## ScAsSe (#62), (001) facet, 13.6 Å thick film
DFT (PBEsol) results
calculated band gap Eg: 0.16 eV